{"formula": "α-cristobalite SiO₂(101) with a single-silanol density of 4.9 nm⁻²", "case": "reaction O-SiHMe2* + NH3 → O-SiMe2(NH2)* + H2 (co-reactant's ligand exchange; following O-H* + SiH2Me2 → O-SiHMe2* + H2; the grafted Si is bonded to one O of the surface), 1.63 nm² cell", "xc": "r2SCAN+rVV10", "remark": "charges from the smooth valence density", "net Bader charge of the reacting O at the TS [e]": -1.48, "net Bader charge of the reacting Si at the TS [e]": 2.92, "net Bader charge of the reacting N at the TS [e]": -1.53}
{"formula": "Al₂O₃ (amorphous, clean surface)", "case": "etch step COF2(g) → COF (on 1 Al and 1 O) + F (on 1 Al), with the surface's O-Al parted (COF2 breaking its C-F bond), 1.11 nm² cell", "xc": "r2SCAN+rVV10", "remark": "one patch of a glass that a learned potential made; the saddle covers only a later part of the step; charges from the smooth valence density", "Bader charge on the reacting O in the TS [e]": -1.38, "Bader charge on the reacting Al in the TS [e]": 2.53, "Bader charge on the reacting C in the TS [e]": 2.36, "Bader charge on the reacting F in the TS [e]": -0.72}